* La$_6$YSe$_8$ (Fm$\bar{3}$m): PET-OMat-S (machine-learned potential) (remark: without LO-TO splitting) ω$_{max}$(Γ) 178 cm⁻¹